Relaxed structures from a DFT study of interstitial O at the Sb core of the 90° Shockley partial in GaSb (F-43m)

They can include metastable forms and reference structures, such as a clean host or a free molecule. Learned potentials proposed many of the starting structures, and made any amorphous part.

The defect in the dipole's cell (Ga288OSb288), relaxed in r2SCAN:
577
Lattice="21.2393 -21.3152 0.0118 23.7565 21.3152 -0.032 0 0 17.3492" pbc="T T T"
Ga 26.949 -13.718 0.002
Sb 26.919 -11.076 0.008
Ga 21.946 -10.218 0.005
Sb 21.987 -7.558 0.015
Sb 29.43 -7.564 0.019
Ga 16.987 -6.657 -0.001
Ga 24.495 -6.659 0.018
Ga 31.922 -6.721 0.041
Ga 9.308 -6.618 0.004
Sb 9.219 -3.954 0.006
Sb 17.113 -3.995 -0.001
Sb 24.618 -4.001 0.029
Ga 19.666 -3.12 0.013
Ga 27.123 -3.089 0.032
Sb 20.016 -0.473 0.016
Sb 27.41 -0.437 0.044
Ga 22.529 0.447 0.008
Ga 1.228 0.451 -0.001
Ga 29.91 0.493 0.033
Sb 22.846 3.095 0.016
Sb 30.369 3.121 0.032
Sb 15.512 3.225 0.008
Ga 17.993 4.036 0.013
Ga 25.365 4.01 0.023
Sb 33.053 6.631 0.03
Sb 18.067 6.668 0.013
Sb 25.493 6.668 0.01
Ga 20.551 7.545 0.007
Ga 28.01 7.562 0.016
Sb 13.122 10.174 -0.006
Sb 20.581 10.19 0.001
Sb 28.058 10.223 -0.003
Ga 15.616 11.004 0.035
Ga 23.063 11.101 -0.01
Ga 30.575 11.112 0.002
Sb 23.03 13.757 -0.025
Sb 30.557 13.778 -0.019
Ga 25.52 14.657 -0.027
Sb 31.979 -4.07 0.081
Sb 3.769 -0.445 0.079
Ga 8.599 0.429 0.068
Ga 32.961 3.948 0.054
Sb 15.603 13.635 0.077
Ga 34.505 -3.417 0.162
Ga 14.952 0.664 0.35
Sb 34.934 -0.897 1.023
Ga 12.66 0.654 1.344
Sb 37.661 -0.702 1.915
Sb 13.237 -3.864 1.998
Ga 42.424 0.449 2.023
Sb 11.87 3.145 2.025
Sb 18.347 -18.209 2.118
Ga 20.847 -17.306 2.143
Ga 13.181 -6.554 2.085
Ga 38.04 -3.315 2.148
Ga 15.869 -3.054 2.148
Ga 36.88 3.822 2.124
Ga 7.025 4.055 2.113
Ga 14.28 4.136 2.141
Sb 36.862 6.543 2.127
Ga 9.412 7.588 2.102
Sb 26.791 13.784 2.147
Ga 21.769 14.634 2.138
Sb 21.657 17.29 2.11
Ga 24.122 18.2 2.111
Sb 23.719 20.851 2.085
Sb 20.732 -14.653 2.155
Sb 28.184 -14.622 2.152
Ga 15.636 -13.815 2.155
Ga 23.23 -13.764 2.163
Sb 15.644 -11.123 2.155
Sb 23.196 -11.108 2.17
Sb 30.624 -11.1 2.157
Ga 33.127 -10.298 2.175
Ga 10.622 -10.166 2.175
Ga 18.17 -10.221 2.172
Ga 25.687 -10.207 2.179
Sb 33.114 -7.671 2.193
Sb 25.718 -7.555 2.186
Sb 10.64 -7.467 2.166
Sb 18.215 -7.547 2.186
Ga 20.744 -6.669 2.186
Ga 28.212 -6.673 2.187
Sb 5.462 -3.962 2.174
Sb 20.871 -4.006 2.201
Sb 28.305 -4.016 2.198
Ga 23.397 -3.102 2.197
Ga 30.794 -3.139 2.238
Ga 7.971 -3.018 2.217
Sb 31.028 -0.48 2.208
Sb 23.675 -0.448 2.213
Ga 18.915 0.43 2.222
Ga 5.084 0.461 2.227
Ga 26.192 0.477 2.201
Sb 34.237 2.964 2.221
Sb 4.588 3.103 2.151
Sb 19.146 3.084 2.186
Sb 26.597 3.117 2.199
Ga 21.64 3.984 2.191
Ga 29.155 4.007 2.221
Sb 21.763 6.639 2.177
Sb 14.346 6.746 2.178
Sb 29.27 6.673 2.19
Ga 16.847 7.531 2.184
Ga 31.815 7.535 2.208
Ga 24.257 7.556 2.179
Sb 16.863 10.16 2.196
Sb 24.306 10.216 2.164
Sb 31.858 10.222 2.173
Ga 19.337 11.061 2.169
Ga 26.807 11.121 2.164
Sb 19.306 13.705 2.156
Ga 29.299 14.69 2.152
Ga 35.598 -6.866 2.282
Sb 16.419 -0.438 2.254
Sb 35.593 -4.229 2.402
Sb 7.674 -0.356 2.404
Ga 33.463 0.433 2.754
Sb 12.675 -0.385 3.876
Ga 38.71 0.446 4.149
Ga 12.088 -2.98 4.222
Sb 41.26 -0.472 4.199
Ga 10.666 4.106 4.222
Sb 22.108 -18.206 4.312
Ga 24.588 -17.308 4.329
Sb 16.962 -14.659 4.316
Sb 24.47 -14.659 4.333
Ga 19.474 -13.767 4.326
Ga 26.95 -13.77 4.335
Sb 11.88 -11.113 4.336
Sb 19.446 -11.106 4.334
Sb 26.904 -11.124 4.343
Ga 29.386 -10.255 4.333
Ga 14.393 -10.166 4.315
Ga 21.955 -10.221 4.34
Sb 21.995 -7.562 4.349
Sb 14.416 -7.472 4.295
Ga 9.394 -6.498 4.343
Sb 39.252 -4.105 4.338
Sb 9.421 -3.787 4.346
Ga 4.118 -3.106 4.322
Sb 3.735 -0.451 4.311
Ga 1.214 0.456 4.264
Sb 15.429 3.091 4.287
Sb 38.305 3.082 4.266
Sb 8.198 3.229 4.317
Ga 17.918 3.96 4.347
Ga 40.827 3.995 4.262
Sb 18.036 6.611 4.349
Sb 10.65 6.734 4.256
Sb 25.505 6.675 4.349
Ga 20.523 7.51 4.341
Ga 35.618 7.5 4.308
Ga 13.124 7.59 4.346
Sb 20.568 10.161 4.33
Sb 28.084 10.25 4.332
Ga 23.046 11.088 4.327
Ga 30.606 11.161 4.33
Sb 23.019 13.746 4.307
Sb 30.622 13.846 4.316
Ga 18.075 14.566 4.334
Ga 25.504 14.649 4.306
Sb 25.391 17.305 4.284
Ga 20.433 18.19 4.285
Sb 29.381 -7.623 4.354
Ga 31.88 -6.85 4.361
Ga 24.497 -6.66 4.355
Ga 16.965 -6.617 4.354
Sb 31.873 -4.232 4.374
Sb 24.618 -4.005 4.362
Sb 17.056 -3.945 4.372
Ga 19.632 -3.098 4.37
Ga 27.12 -3.105 4.369
Sb 27.368 -0.45 4.374
Ga 15.159 0.42 4.403
Ga 22.522 0.446 4.425
Ga 29.855 0.451 4.353
Sb 22.855 3.095 4.364
Sb 30.417 3.071 4.387
Ga 33.051 3.883 4.419
Ga 25.373 4.012 4.367
Sb 33.081 6.587 4.382
Ga 28.023 7.58 4.351
Sb 13.119 10.213 4.356
Ga 15.626 11.001 4.369
Sb 15.624 13.627 4.407
Sb 19.981 -0.451 4.46
Ga 34.289 -3.312 4.554
Ga 8.792 0.664 4.676
Sb 33.755 -0.728 5.144
Ga 11.071 0.65 5.689
Sb 37.692 -0.517 6.346
Sb 31.139 -0.655 6.385
Ga 42.529 0.46 6.363
Sb 11.81 3.139 6.372
Ga 9.422 7.573 6.447
Sb 23.824 20.869 6.428
Sb 18.354 -18.207 6.471
Ga 20.85 -17.309 6.487
Sb 20.736 -14.653 6.5
Sb 28.18 -14.612 6.521
Ga 23.232 -13.768 6.507
Ga 15.703 -13.745 6.486
Sb 15.678 -11.074 6.48
Sb 23.192 -11.112 6.513
Sb 30.63 -11.104 6.5
Ga 33.118 -10.255 6.536
Ga 10.623 -10.169 6.505
Ga 18.201 -10.199 6.502
Ga 25.681 -10.219 6.512
Sb 25.705 -7.57 6.526
Sb 10.638 -7.472 6.509
Sb 18.241 -7.537 6.505
Ga 20.768 -6.661 6.519
Ga 28.197 -6.707 6.529
Ga 13.176 -6.558 6.486
Sb 28.26 -4.064 6.547
Sb 5.431 -3.987 6.484
Sb 20.899 -4.005 6.525
Sb 13.224 -3.867 6.479
Ga 30.746 -3.263 6.533
Ga 37.986 -3.185 6.467
Ga 23.428 -3.102 6.541
Ga 7.929 -3.043 6.489
Ga 4.845 0.454 6.523
Sb 4.582 3.116 6.491
Sb 19.115 3.074 6.524
Sb 26.616 3.122 6.538
Ga 14.296 3.997 6.472
Ga 21.622 3.974 6.522
Ga 29.166 4.004 6.532
Ga 37.043 3.988 6.484
Ga 7.031 4.068 6.512
Sb 14.323 6.647 6.497
Sb 21.752 6.633 6.512
Sb 29.276 6.672 6.519
Sb 36.95 6.656 6.473
Ga 16.816 7.495 6.515
Ga 24.248 7.549 6.51
Ga 31.815 7.543 6.523
Sb 16.853 10.133 6.529
Sb 24.299 10.208 6.495
Sb 31.858 10.228 6.499
Ga 19.335 11.029 6.497
Ga 26.799 11.111 6.493
Sb 19.323 13.672 6.48
Sb 26.777 13.771 6.475
Ga 21.779 14.632 6.476
Ga 29.279 14.672 6.47
Sb 21.684 17.29 6.453
Ga 24.148 18.207 6.458
Sb 33.115 -7.626 6.553
Ga 35.611 -6.831 6.572
Sb 35.597 -4.201 6.633
Ga 15.82 -3.015 6.564
Sb 23.778 -0.456 6.57
Sb 7.33 -0.43 6.59
Ga 18.674 0.435 6.615
Ga 26.296 0.475 6.584
Sb 34.52 3.071 6.597
Sb 16.071 -0.356 6.754
Ga 35.287 0.51 6.875
Sb 11.064 -0.412 8.197
Ga 11.716 -3.004 8.545
Ga 38.946 0.434 8.45
Sb 14.454 -7.516 8.633
Sb 39.251 -4.133 8.595
Sb 41.421 -0.473 8.558
Sb 38.348 3.054 8.637
Ga 40.842 4.013 8.628
Ga 10.677 4.085 8.561
Sb 10.64 6.713 8.616
Ga 35.63 7.526 8.644
Sb 23.036 13.757 8.647
Sb 30.553 13.788 8.646
Ga 18.078 14.543 8.631
Ga 25.523 14.661 8.647
Sb 25.424 17.317 8.629
Ga 20.433 18.176 8.615
Sb 22.111 -18.204 8.662
Ga 24.588 -17.305 8.671
Sb 16.972 -14.64 8.661
Sb 24.485 -14.649 8.677
Ga 19.483 -13.751 8.672
Ga 26.952 -13.714 8.679
Sb 11.885 -11.093 8.677
Sb 19.45 -11.088 8.678
Sb 26.925 -11.071 8.684
Ga 14.411 -10.194 8.655
Ga 21.961 -10.204 8.684
Ga 29.417 -10.199 8.67
Sb 29.443 -7.552 8.695
Sb 22.002 -7.545 8.695
Ga 31.936 -6.689 8.721
Ga 9.307 -6.615 8.676
Ga 16.995 -6.649 8.677
Ga 24.512 -6.65 8.702
Sb 9.215 -3.951 8.679
Sb 17.12 -3.989 8.679
Sb 24.644 -3.989 8.717
Sb 31.995 -4.035 8.732
Ga 4.158 -3.095 8.672
Ga 19.674 -3.114 8.698
Ga 27.159 -3.085 8.728
Sb 20.029 -0.468 8.705
Sb 27.622 -0.449 8.692
Ga 8.588 0.43 8.74
Ga 22.55 0.446 8.711
Ga 1.25 0.457 8.673
Ga 30.237 0.451 8.731
Sb 8.257 3.109 8.652
Sb 22.847 3.096 8.693
Sb 30.48 3.104 8.675
Sb 15.507 3.223 8.683
Ga 33.081 3.917 8.719
Ga 17.986 4.038 8.69
Ga 25.364 4.011 8.694
Sb 33.097 6.615 8.678
Sb 18.064 6.667 8.688
Sb 25.491 6.669 8.681
Ga 20.548 7.543 8.679
Ga 13.123 7.557 8.661
Ga 28.008 7.562 8.678
Sb 13.12 10.188 8.679
Sb 20.584 10.185 8.669
Sb 28.057 10.225 8.664
Ga 15.62 11.007 8.692
Ga 23.063 11.103 8.663
Ga 30.57 11.124 8.657
Sb 15.613 13.636 8.715
Ga 34.507 -3.28 8.844
Sb 3.785 -0.441 8.751
Ga 14.941 0.663 9.025
Sb 35.09 -0.691 9.245
Ga 12.65 0.655 10.018
Sb 37.709 -0.705 10.475
Sb 13.234 -3.86 10.673
Ga 42.543 0.471 10.746
Sb 11.866 3.146 10.7
Sb 18.376 -18.199 10.821
Ga 20.867 -17.293 10.835
Sb 20.748 -14.64 10.839
Sb 28.186 -14.616 10.83
Ga 15.66 -13.79 10.831
Ga 23.243 -13.751 10.844
Sb 15.658 -11.103 10.833
Sb 23.211 -11.094 10.849
Sb 30.628 -11.088 10.836
Ga 10.623 -10.154 10.847
Ga 18.183 -10.207 10.849
Sb 10.639 -7.458 10.84
Ga 13.181 -6.548 10.761
Ga 38.057 -3.32 10.779
Ga 15.865 -3.051 10.823
Sb 4.588 3.106 10.831
Sb 26.623 3.116 10.848
Ga 36.936 3.873 10.804
Ga 29.177 3.993 10.845
Ga 7.024 4.059 10.791
Ga 14.277 4.137 10.815
Sb 21.761 6.644 10.85
Sb 36.892 6.58 10.805
Sb 29.28 6.667 10.835
Ga 9.413 7.597 10.78
Ga 24.255 7.56 10.849
Ga 31.811 7.566 10.827
Sb 24.305 10.219 10.836
Sb 31.856 10.244 10.819
Ga 19.341 11.051 10.833
Ga 26.807 11.123 10.832
Sb 19.316 13.691 10.809
Sb 26.791 13.784 10.821
Ga 21.778 14.625 10.813
Ga 29.298 14.69 10.825
Sb 21.676 17.278 10.785
Ga 24.138 18.195 10.792
Sb 23.796 20.854 10.79
Ga 33.122 -10.266 10.859
Ga 25.703 -10.189 10.858
Sb 33.12 -7.633 10.88
Sb 18.227 -7.534 10.864
Sb 25.747 -7.535 10.867
Ga 35.622 -6.873 10.916
Ga 20.757 -6.657 10.865
Ga 28.245 -6.643 10.868
Sb 5.461 -3.961 10.851
Sb 20.892 -3.995 10.881
Sb 28.372 -3.983 10.892
Ga 23.425 -3.091 10.882
Ga 30.877 -3.097 10.921
Ga 7.968 -3.018 10.893
Sb 16.411 -0.436 10.926
Sb 23.776 -0.444 10.878
Ga 18.904 0.435 10.895
Ga 5.083 0.463 10.911
Ga 26.344 0.461 10.86
Sb 19.143 3.089 10.86
Ga 21.638 3.99 10.862
Sb 14.345 6.747 10.852
Ga 16.844 7.537 10.856
Sb 16.862 10.166 10.862
Sb 35.633 -4.258 10.989
Sb 31.326 -0.458 10.998
Sb 34.302 3.071 10.95
Sb 7.673 -0.355 11.081
Ga 33.874 0.454 11.26
Sb 12.669 -0.384 12.549
Ga 38.72 0.405 12.748
Sb 41.279 -0.477 12.849
Ga 12.085 -2.979 12.897
Ga 10.665 4.105 12.897
Sb 10.651 6.733 12.93
Ga 20.44 18.186 12.947
Sb 22.122 -18.2 13.001
Ga 24.6 -17.296 13.013
Sb 16.952 -14.669 12.996
Sb 24.484 -14.645 13.012
Ga 19.468 -13.77 13.006
Ga 26.964 -13.746 13.013
Sb 11.881 -11.099 13.01
Sb 19.448 -11.107 13.011
Sb 26.928 -11.094 13.021
Ga 14.394 -10.16 12.99
Ga 21.96 -10.215 13.017
Ga 29.412 -10.206 13.012
Sb 22.01 -7.555 13.025
Sb 29.436 -7.56 13.037
Sb 14.417 -7.466 12.97
Ga 16.965 -6.613 13.028
Ga 24.516 -6.645 13.032
Ga 9.393 -6.496 13.019
Sb 39.276 -4.153 12.957
Sb 24.66 -3.988 13.042
Sb 17.056 -3.942 13.043
Sb 9.418 -3.787 13.022
Ga 4.119 -3.111 13.007
Ga 19.632 -3.094 13.039
Sb 3.75 -0.454 13.009
Ga 1.238 0.46 12.979
Sb 38.284 3.04 12.954
Sb 15.429 3.092 12.959
Sb 22.862 3.098 13.025
Sb 30.4 3.133 13.044
Sb 8.198 3.228 12.993
Ga 17.917 3.968 13.021
Ga 25.383 4.011 13.02
Ga 32.96 4.042 13.047
Ga 40.807 3.983 12.952
Sb 18.034 6.62 13.023
Sb 25.509 6.674 13.011
Sb 33.053 6.696 13.015
Ga 20.523 7.515 13.016
Ga 35.614 7.519 12.976
Ga 13.124 7.592 13.019
Ga 28.028 7.576 13.005
Sb 13.12 10.214 13.026
Sb 20.565 10.165 13.005
Sb 28.085 10.246 12.996
Ga 15.628 11.001 13.04
Ga 23.047 11.086 13.004
Ga 30.607 11.158 12.996
Sb 23.018 13.742 12.988
Sb 30.622 13.844 12.987
Ga 18.086 14.53 12.986
Ga 25.505 14.644 12.985
Sb 25.392 17.299 12.969
Ga 31.931 -6.722 13.054
Sb 31.992 -4.075 13.092
Ga 27.173 -3.077 13.058
Sb 19.992 -0.448 13.114
Sb 27.518 -0.429 13.06
Ga 15.153 0.421 13.074
Ga 22.54 0.447 13.06
Ga 30.049 0.489 13.108
Sb 15.624 13.622 13.065
Ga 34.483 -3.303 13.169
Ga 8.79 0.662 13.356
Sb 34.913 -0.711 13.503
Ga 11.071 0.649 14.366
Sb 37.561 -0.701 14.818
Sb 11.812 3.138 15.046
Sb 18.345 -18.215 15.148
Ga 38.042 -3.296 15.108
Ga 42.475 0.447 15.051
Ga 36.871 3.862 15.127
Ga 14.299 3.995 15.144
Sb 36.875 6.571 15.138
Ga 9.423 7.571 15.12
Sb 21.667 17.29 15.131
Ga 24.134 18.205 15.137
Sb 23.787 20.865 15.116
Ga 20.846 -17.308 15.166
Sb 20.734 -14.652 15.176
Sb 28.182 -14.612 15.196
Ga 15.642 -13.798 15.157
Ga 23.234 -13.76 15.182
Sb 15.65 -11.112 15.153
Sb 23.202 -11.101 15.188
Sb 30.629 -11.107 15.173
Ga 33.114 -10.261 15.204
Ga 10.621 -10.167 15.182
Ga 18.177 -10.223 15.174
Ga 25.695 -10.194 15.185
Sb 18.229 -7.555 15.177
Sb 33.113 -7.634 15.224
Sb 10.638 -7.471 15.185
Sb 25.736 -7.539 15.2
Ga 20.757 -6.671 15.188
Ga 13.175 -6.557 15.161
Ga 28.233 -6.642 15.205
Sb 5.433 -3.997 15.165
Sb 20.891 -4.012 15.19
Sb 28.359 -3.985 15.231
Sb 13.224 -3.867 15.153
Ga 23.42 -3.105 15.2
Ga 7.929 -3.047 15.169
Ga 15.818 -3.014 15.235
Sb 23.761 -0.456 15.209
Ga 4.854 0.453 15.213
Ga 26.268 0.479 15.202
Sb 4.589 3.115 15.17
Sb 19.121 3.077 15.193
Sb 26.599 3.126 15.201
Sb 34.224 3.134 15.195
Ga 21.63 3.976 15.189
Ga 29.137 4.034 15.205
Ga 7.035 4.068 15.189
Sb 14.326 6.644 15.167
Sb 21.755 6.635 15.185
Sb 29.264 6.693 15.19
Ga 16.816 7.503 15.193
Ga 24.255 7.544 15.181
Ga 31.8 7.567 15.204
Sb 16.849 10.142 15.21
Sb 24.301 10.204 15.171
Sb 31.851 10.244 15.177
Ga 19.333 11.031 15.176
Ga 26.804 11.102 15.167
Sb 19.314 13.673 15.16
Sb 26.778 13.762 15.152
Ga 21.77 14.631 15.154
Ga 29.282 14.661 15.15
Ga 35.618 -6.892 15.259
Sb 35.638 -4.274 15.303
Ga 30.86 -3.089 15.256
Sb 7.335 -0.433 15.276
Sb 31.219 -0.44 15.312
Ga 18.677 0.438 15.273
Sb 16.073 -0.355 15.421
Ga 33.736 0.543 15.472
Sb 11.074 -0.413 16.875
O 34.786 0.461 16.989
Ga 38.634 0.394 17.068
Ga 11.719 -3.005 17.221
Sb 41.214 -0.483 17.176
Ga 10.681 4.082 17.235
Sb 22.111 -18.208 17.333
Ga 24.588 -17.307 17.344
Sb 16.934 -14.673 17.327
Sb 24.482 -14.652 17.349
Ga 19.453 -13.773 17.341
Sb 11.874 -11.113 17.35
Sb 19.433 -11.107 17.349
Ga 14.398 -10.208 17.326
Ga 29.411 -10.21 17.341
Sb 14.448 -7.528 17.305
Sb 39.233 -4.147 17.305
Ga 4.153 -3.099 17.347
Sb 38.246 3.029 17.273
Sb 8.262 3.107 17.326
Ga 40.777 3.976 17.28
Sb 10.642 6.709 17.288
Ga 13.127 7.546 17.331
Ga 35.599 7.5 17.317
Ga 18.068 14.533 17.322
Sb 25.416 17.313 17.304
Ga 20.403 18.184 17.288
